Formula, Case, Functional, Remark, Result
gas-phase reaction PF3 + H2O → PF2(OH) + HF, -, transition-state theory on PBE0-D3(BJ), not checked against measurements; the barrier from the reactants' complex may be much higher, "lg(k′/s⁻¹) at 200 °C and 100 Pa coreactant partial pressure, pseudo-first-order -11.6; lg(k′/s⁻¹) at 300 °C and 100 Pa coreactant partial pressure, pseudo-first-order -9.1; lg(k′/s⁻¹) at 400 °C and 100 Pa coreactant partial pressure, pseudo-first-order -7.3"
gas-phase reaction ZrMe4 + NH3 → ZrMe3(NH2) + CH4, -, transition-state theory on CCSD(T)//PBE0-D3(BJ), not checked against measurements; the barrier from the reactants' complex may be much higher, "lg(k′/s⁻¹) at 200 °C and 100 Pa coreactant partial pressure, pseudo-first-order -0.5; lg(k′/s⁻¹) at 300 °C and 100 Pa coreactant partial pressure, pseudo-first-order 0.2; lg(k′/s⁻¹) at 400 °C and 100 Pa coreactant partial pressure, pseudo-first-order 0.7"
the gas-phase reaction Ta(OtBu)5 + H2O → Ta(OH)(OtBu)4 + tBuOH, -, transition-state theory on ωB97M(2)//PBE0-D3(BJ), not checked against measurements; the saddle lies below the separated products; the reactants first form a complex; the barrier from the reactants' complex may be much higher, "lg(k′/s⁻¹) at 200 °C and 100 Pa coreactant partial pressure, pseudo-first-order 3.6; lg(k′/s⁻¹) at 300 °C and 100 Pa coreactant partial pressure, pseudo-first-order 3.3; lg(k′/s⁻¹) at 400 °C and 100 Pa coreactant partial pressure, pseudo-first-order 3.1"
gas-phase reaction Al(dmap)3 + H2O → Al(OH)(dmap)2 + Hdmap, dmap: 1-dimethylamino-2-propoxo, transition-state theory on r2SCAN-D4//PBE0-D3(BJ), not checked against measurements; the barrier from the reactants' complex may be much higher, "lg(k′/s⁻¹) at 200 °C and 100 Pa coreactant partial pressure, pseudo-first-order -0.4; lg(k′/s⁻¹) at 300 °C and 100 Pa coreactant partial pressure, pseudo-first-order -0.1; lg(k′/s⁻¹) at 400 °C and 100 Pa coreactant partial pressure, pseudo-first-order 0.2"
gas-phase reaction Mo(acac)3 + H2 → MoH(acac)2 + Hacac, acac: acetylacetonato, transition-state theory on ωB97M(2)//PBE0-D3(BJ), not checked against measurements; the saddle lies below the separated products; oxidative addition wasn't searched, "lg(k′/s⁻¹) at 200 °C and 100 Pa coreactant partial pressure, pseudo-first-order -11.2; lg(k′/s⁻¹) at 300 °C and 100 Pa coreactant partial pressure, pseudo-first-order -8.5; lg(k′/s⁻¹) at 400 °C and 100 Pa coreactant partial pressure, pseudo-first-order -6.6"
gas-phase reaction B(OMe)3 + HF → BF(OMe)2 + MeOH, -, transition-state theory on r2SCAN-D4//PBE0-D3(BJ), not checked against measurements; the barrier from the reactants' complex may be much higher, "lg(k′/s⁻¹) at 200 °C and 100 Pa coreactant partial pressure, pseudo-first-order -3.5; lg(k′/s⁻¹) at 300 °C and 100 Pa coreactant partial pressure, pseudo-first-order -2.3; lg(k′/s⁻¹) at 400 °C and 100 Pa coreactant partial pressure, pseudo-first-order -1.5"
gas-phase reaction SiH3(NMe2) + HF → SiH3F + HNMe2, -, transition-state theory on ωB97M-V//PBE0-D3(BJ), not checked against measurements; the barrier from the reactants' complex may be much higher, "lg(k′/s⁻¹) at 200 °C and 100 Pa coreactant partial pressure, pseudo-first-order 1.5; lg(k′/s⁻¹) at 300 °C and 100 Pa coreactant partial pressure, pseudo-first-order 1.6; lg(k′/s⁻¹) at 400 °C and 100 Pa coreactant partial pressure, pseudo-first-order 1.7"
gas-phase reaction Rh(Me-amd)3 + NH3 → Rh(NH2)(Me-amd)2 + HMe-amd, "Me-amd: N,N'-dimethylacetamidinato", transition-state theory on r2SCAN-D4//PBE0-D3(BJ), not checked against measurements; the saddle lies below the separated products; the reactants first form a complex; the barrier from the reactants' complex may be much higher, "lg(k′/s⁻¹) at 200 °C and 100 Pa coreactant partial pressure, pseudo-first-order -3.8; lg(k′/s⁻¹) at 300 °C and 100 Pa coreactant partial pressure, pseudo-first-order -1.5; lg(k′/s⁻¹) at 400 °C and 100 Pa coreactant partial pressure, pseudo-first-order 0.1"
gas-phase reaction RuCp(dmpd) + H2 → Ru(dmpd)H + CpH, "dmpd: 2,4-dimethylpentadienyl", transition-state theory on ωB97M-V//PBE0-D3(BJ), not checked against measurements; the saddle lies below the separated products; oxidative addition wasn't searched, "lg(k′/s⁻¹) at 200 °C and 100 Pa coreactant partial pressure, pseudo-first-order -22.0; lg(k′/s⁻¹) at 300 °C and 100 Pa coreactant partial pressure, pseudo-first-order -16.4; lg(k′/s⁻¹) at 400 °C and 100 Pa coreactant partial pressure, pseudo-first-order -12.5"
gas-phase reaction GaH3 + NH3 → GaH2(NH2) + H2, -, transition-state theory on ωB97M-V//PBE0-D3(BJ), not checked against measurements; the barrier from the reactants' complex may be much higher, "lg(k′/s⁻¹) at 200 °C and 100 Pa coreactant partial pressure, pseudo-first-order -4.3; lg(k′/s⁻¹) at 300 °C and 100 Pa coreactant partial pressure, pseudo-first-order -2.9; lg(k′/s⁻¹) at 400 °C and 100 Pa coreactant partial pressure, pseudo-first-order -1.9"
gas-phase reaction ZnCl2 + H2O → ZnCl(OH) + HCl, -, transition-state theory on CCSD(T)//ωB97M-V, not checked against measurements; the saddle lies below the separated products; the barrier from the reactants' complex may be much higher, "lg(k′/s⁻¹) at 200 °C and 100 Pa coreactant partial pressure, pseudo-first-order -1.7; lg(k′/s⁻¹) at 300 °C and 100 Pa coreactant partial pressure, pseudo-first-order -0.6; lg(k′/s⁻¹) at 400 °C and 100 Pa coreactant partial pressure, pseudo-first-order 0.1"
the gas-phase reaction SiHCl3 + H2O → SiCl3(OH) + H2, -, transition-state theory on PBE0-D3(BJ), not checked against measurements; the barrier from the reactants' complex may be much higher, "lg(k′/s⁻¹) at 200 °C and 100 Pa coreactant partial pressure, pseudo-first-order -11.9; lg(k′/s⁻¹) at 300 °C and 100 Pa coreactant partial pressure, pseudo-first-order -9.4; lg(k′/s⁻¹) at 400 °C and 100 Pa coreactant partial pressure, pseudo-first-order -7.5"
gas-phase reaction SiMeCl3 + H2O → SiMeCl2(OH) + HCl, -, transition-state theory on r2SCAN-D4//PBE0-D3(BJ), not checked against measurements; the barrier from the reactants' complex may be much higher, "lg(k′/s⁻¹) at 200 °C and 100 Pa coreactant partial pressure, pseudo-first-order -5.2; lg(k′/s⁻¹) at 300 °C and 100 Pa coreactant partial pressure, pseudo-first-order -3.9; lg(k′/s⁻¹) at 400 °C and 100 Pa coreactant partial pressure, pseudo-first-order -2.9"
gas-phase reaction TeMe2 + NH3 → TeMe(NH2) + CH4, -, transition-state theory on PBE0-D3(BJ), not checked against measurements; the barrier from the reactants' complex may be much higher, "lg(k′/s⁻¹) at 200 °C and 100 Pa coreactant partial pressure, pseudo-first-order -26.5; lg(k′/s⁻¹) at 300 °C and 100 Pa coreactant partial pressure, pseudo-first-order -21.4; lg(k′/s⁻¹) at 400 °C and 100 Pa coreactant partial pressure, pseudo-first-order -17.8"
gas-phase reaction Si5H12 + HF → Si(SiH3)3F + SiH4, -, transition-state theory on r2SCAN-D4//PBE0-D3(BJ), not checked against measurements; the barrier from the reactants' complex may be much higher, "lg(k′/s⁻¹) at 200 °C and 100 Pa coreactant partial pressure, pseudo-first-order -12.5; lg(k′/s⁻¹) at 300 °C and 100 Pa coreactant partial pressure, pseudo-first-order -9.5; lg(k′/s⁻¹) at 400 °C and 100 Pa coreactant partial pressure, pseudo-first-order -7.4"
the gas-phase reaction Zr(MeCp)2Me(OMe) + HF → Zr(MeCp)2MeF + MeOH, -, transition-state theory on r2SCAN-D4//PBE0-D3(BJ), not checked against measurements; the reactants first form a complex; the barrier from the reactants' complex may be much higher, "lg(k′/s⁻¹) at 200 °C and 100 Pa coreactant partial pressure, pseudo-first-order 5.9; lg(k′/s⁻¹) at 300 °C and 100 Pa coreactant partial pressure, pseudo-first-order 5.2; lg(k′/s⁻¹) at 400 °C and 100 Pa coreactant partial pressure, pseudo-first-order 4.7"
gas-phase reaction Sc(NMe2)3 + NH3 → Sc(NH2)(NMe2)2 + HNMe2, -, transition-state theory on CCSD(T)//PBE0-D3(BJ), not checked against measurements; the saddle lies below the separated products; the reactants first form a complex; the barrier from the reactants' complex may be much higher; at the collision or kT/h limit, "lg(k′/s⁻¹) at 400 °C and 100 Pa coreactant partial pressure, pseudo-first-order 6.9"
the gas-phase reaction Ge2H6 + HF → GeH2(GeH3)F + H2, -, transition-state theory on CCSD(T)//PBE0-D3(BJ), not checked against measurements; the barrier from the reactants' complex may be much higher, "lg(k′/s⁻¹) at 200 °C and 100 Pa coreactant partial pressure, pseudo-first-order -15.0; lg(k′/s⁻¹) at 300 °C and 100 Pa coreactant partial pressure, pseudo-first-order -11.7; lg(k′/s⁻¹) at 400 °C and 100 Pa coreactant partial pressure, pseudo-first-order -9.3"
gas-phase reaction La(NMe2)3 + NH3 → La(NH2)(NMe2)2 + HNMe2, -, transition-state theory on ωB97M-V//PBE0-D3(BJ), not checked against measurements; the saddle lies below the separated products; the reactants first form a complex; the barrier from the reactants' complex may be much higher, "lg(k′/s⁻¹) at 200 °C and 100 Pa coreactant partial pressure, pseudo-first-order 6.3; lg(k′/s⁻¹) at 300 °C and 100 Pa coreactant partial pressure, pseudo-first-order 5.7; lg(k′/s⁻¹) at 400 °C and 100 Pa coreactant partial pressure, pseudo-first-order 5.3"
gas-phase reaction SiMe2Cl2 + HF → SiMe2FCl + HCl, -, transition-state theory on r2SCAN-D4//PBE0-D3(BJ), not checked against measurements; the barrier from the reactants' complex may be much higher, "lg(k′/s⁻¹) at 200 °C and 100 Pa coreactant partial pressure, pseudo-first-order -8.4; lg(k′/s⁻¹) at 300 °C and 100 Pa coreactant partial pressure, pseudo-first-order -6.4; lg(k′/s⁻¹) at 400 °C and 100 Pa coreactant partial pressure, pseudo-first-order -5.1"
the gas-phase reaction Zn(NEt2)2 + H2S → Zn(NEt2)(SH) + HNEt2, -, transition-state theory on ωB97M-V//PBE0-D3(BJ), not checked against measurements; the reactants first form a complex; the barrier from the reactants' complex may be much higher, "lg(k′/s⁻¹) at 200 °C and 100 Pa coreactant partial pressure, pseudo-first-order 2.3; lg(k′/s⁻¹) at 300 °C and 100 Pa coreactant partial pressure, pseudo-first-order 2.3; lg(k′/s⁻¹) at 400 °C and 100 Pa coreactant partial pressure, pseudo-first-order 2.3"
gas-phase reaction MoO2F2 + NH3 → MoO2F(NH2) + HF, -, transition-state theory on ωB97M(2)//PBE0-D3(BJ), not checked against measurements; the saddle lies below the separated products; the barrier from the reactants' complex may be much higher, "lg(k′/s⁻¹) at 200 °C and 100 Pa coreactant partial pressure, pseudo-first-order -2.1; lg(k′/s⁻¹) at 300 °C and 100 Pa coreactant partial pressure, pseudo-first-order -1.2; lg(k′/s⁻¹) at 400 °C and 100 Pa coreactant partial pressure, pseudo-first-order -0.6"
gas-phase reaction Zn(NMe2)2 + H2S → Zn(NMe2)(SH) + HNMe2, -, transition-state theory on ωB97M(2)//PBE0-D3(BJ), not checked against measurements; the reactants first form a complex; the barrier from the reactants' complex may be much higher, "lg(k′/s⁻¹) at 200 °C and 100 Pa coreactant partial pressure, pseudo-first-order 3.8; lg(k′/s⁻¹) at 300 °C and 100 Pa coreactant partial pressure, pseudo-first-order 3.6; lg(k′/s⁻¹) at 400 °C and 100 Pa coreactant partial pressure, pseudo-first-order 3.5"
gas-phase reaction TiCp2Cl2 + H2O → TiCpCl2(OH) + CpH, -, transition-state theory on CCSD(T)//PBE0-D3(BJ), not checked against measurements; the barrier from the reactants' complex may be much higher, "lg(k′/s⁻¹) at 200 °C and 100 Pa coreactant partial pressure, pseudo-first-order -9.7; lg(k′/s⁻¹) at 300 °C and 100 Pa coreactant partial pressure, pseudo-first-order -7.5; lg(k′/s⁻¹) at 400 °C and 100 Pa coreactant partial pressure, pseudo-first-order -5.9"